Calculated properties

Within r²SCAN+rVV10, a loss peak (mostly the umbrella of CH3 bonded to Si) in the infrared difference spectrum (after less before, reacting groups only, field normal to the surface, 20 cm-1 line width) of the step O-SiMe3* + MoO2Cl2 → O-MoO2Cl* + SiMe3Cl (earlier: SiMe3(NMe2) binds at O-H and loses NMe2 as HNMe2) on low-cristobalite SiO2(101) (single-silanol coverage: 4.9 nm⁻²) (1.6 nm² cell) (remark: such values missed their lab check in r2SCAN+rVV10; the product may have lower forms) is found to have a harmonic wavenumber of 1275 cm-1.